First-principles data

| Formula | Space group | Case | lab value | Functional | Remark | Result |
|---|---|---|---|---|---|---|
| Bi2AlS4I | C2/m | - | - | DFT-PBEsol | - | absorption edge at α = 10 μm⁻¹ 2.260 eV; reflectance at 589 nm 38.02 %; refractive index at a wavelength of 589 nm 4.200; optical constant k at λ = 589 nm 0.256; refractive index at a wavelength of 193 nm 1.617; optical constant k at λ = 193 nm 1.382 |
| La2AlInO6 | R-3 | - | - | DFT (r2SCAN) | - | absorption edge at α = 10 μm⁻¹ 5.283 eV; reflectance at 589 nm 12.98 %; refractive index at a wavelength of 589 nm 2.127; optical constant k at λ = 589 nm 0.000; refractive index at a wavelength of 193 nm 2.481; optical constant k at λ = 193 nm 0.998 |
| Fr2PtF6 | Fm-3m | - | - | DFT-PBEsol | - | absorption edge at α = 10 μm⁻¹ 5.079 eV; reflectance at 589 nm 6.954 %; refractive index at a wavelength of 589 nm 1.716; optical constant k at λ = 589 nm 0.000; refractive index at a wavelength of 193 nm 3.317; optical constant k at λ = 193 nm 1.544 |
| 4H-tin(IV) sulfide | - | at 8 GPa | SnS2 (P-3m1) at ambient pressure: refractive index 2.85 (at 589 nm, middle principal value) | r2SCAN+D3(BJ) | - | absorption edge at α = 10 μm⁻¹ 2.548 eV; reflectance at 589 nm 29.52 %; refractive index at a wavelength of 589 nm 3.378; optical constant k at λ = 589 nm 0.060; refractive index at a wavelength of 193 nm 2.793; optical constant k at λ = 193 nm 2.764 |
| Al2SeSCl2 | Pm | -2.4% uniaxial deformation along [010] | - | r2SCAN+D4 | - | absorption edge at α = 10 μm⁻¹ 5.045 eV; reflectance at 589 nm 12.21 %; refractive index at a wavelength of 589 nm 2.074; optical constant k at λ = 589 nm 0.000; refractive index at a wavelength of 193 nm 2.798; optical constant k at λ = 193 nm 1.566 |
| Bi4Ti3O12 | I4/mmm | at 2.5 GPa | Bi4Ti3O12 (phase not stated) at ambient pressure: refractive index 2.6725 (at 589 nm) | r2SCAN0 | doubtful: the result may have an error that comes from the set-up or the analysis | absorption edge at α = 10 μm⁻¹ 5.672 eV; reflectance at 589 nm 16.69 %; refractive index at a wavelength of 589 nm 2.381; refractive index at a wavelength of 193 nm 3.514; optical constant k at λ = 193 nm 1.081 |
| MgZrO3 (magnesium zirconium trioxide) | Amm2 | - | - | TASK | - | absorption edge at α = 10 μm⁻¹ 6.459 eV; reflectance at 589 nm 8.124 %; refractive index at a wavelength of 589 nm 1.797; optical constant k at λ = 589 nm 0.000; refractive index at a wavelength of 193 nm 2.437; optical constant k at λ = 193 nm 0.129 |
| Cs2Cu2SnTe4 | C222 | - | - | B1WC | doubtful: the result may have an error that comes from the set-up or the analysis | absorption edge at α = 10 μm⁻¹ 1.375 eV; optical constant k at λ = 589 nm 0.543 |
| GeH4 (germanium tetrahydride) | C2/c | - | - | hybrid DFT (HSE06) | - | absorption edge at α = 10 μm⁻¹ 4.067 eV; reflectance at 589 nm 11.64 %; refractive index at a wavelength of 589 nm 2.036; optical constant k at λ = 589 nm 0.000; refractive index at a wavelength of 193 nm 1.750; optical constant k at λ = 193 nm 1.129 |
| GaBr2 | C2/m | at 6 GPa | - | DD-PBE0 | - | absorption edge at α = 10 μm⁻¹ 4.291 eV; reflectance at 589 nm 14.22 %; refractive index at a wavelength of 589 nm 2.211; optical constant k at λ = 589 nm 0.000; refractive index at a wavelength of 193 nm 2.303; optical constant k at λ = 193 nm 1.106 |
| AgGaSO | P1 | P1 ordered phase, 60% dissimilar pairs | - | evGW@r2SCAN | doubtful: a label or description may not fit the structure that was computed | absorption edge at α = 10 μm⁻¹ 3.948 eV; reflectance at 589 nm 15.98 %; refractive index at a wavelength of 589 nm 2.332; optical constant k at λ = 589 nm 0.000; refractive index at a wavelength of 193 nm 2.482; optical constant k at λ = 193 nm 1.046 |
| MoSi2 (moly disilicide) | P6422 | fixed TaSi2 cell | unstrained MoSi2 (C11b, I4/mmm): refractive index 4.734 (single crystal, at 590.4 nm, in the basal plane, ellipsometry) | DFT (r2SCAN) | - | absorption edge at α = 10 μm⁻¹ 1.096 eV; reflectance at 589 nm 53.72 %; refractive index at a wavelength of 589 nm 4.924; optical constant k at λ = 589 nm 2.733; refractive index at a wavelength of 193 nm 2.270; optical constant k at λ = 193 nm 3.718 |
| C3H3BrO2 | Cmc21 | - | - | r2SCAN+D3(BJ) | - | absorption edge at α = 10 μm⁻¹ 3.175 eV; reflectance at 589 nm 11.33 %; refractive index at a wavelength of 589 nm 2.015; optical constant k at λ = 589 nm 0.000; refractive index at a wavelength of 193 nm 1.627; optical constant k at λ = 193 nm 0.917 |
| MgZnSnO4 | Cm | - | - | r2SCAN0 | - | absorption edge at α = 10 μm⁻¹ 5.646 eV; reflectance at 589 nm 7.098 %; refractive index at a wavelength of 589 nm 1.726; optical constant k at λ = 589 nm 0.000; refractive index at a wavelength of 193 nm 1.944; optical constant k at λ = 193 nm 0.245 |
| Ba2TiGeO6 | P4/mmm | fixed Ba2ZrGeO6 cell | - | MS1 | - | absorption edge at α = 10 μm⁻¹ 2.923 eV; reflectance at 589 nm 20.07 %; refractive index at a wavelength of 589 nm 2.623; optical constant k at λ = 589 nm 0.003; refractive index at a wavelength of 193 nm 2.125; optical constant k at λ = 193 nm 0.743 |
| La2PbI2 | R-3m | +1% (001) biaxial strain, out-of-plane dimension fixed | - | DFT (LDA) | - | absorption edge at α = 10 μm⁻¹ 0.608 eV; reflectance at 589 nm 26.07 %; refractive index at a wavelength of 589 nm 2.269; optical constant k at λ = 589 nm 1.261; refractive index at a wavelength of 193 nm 1.033; optical constant k at λ = 193 nm 1.709 |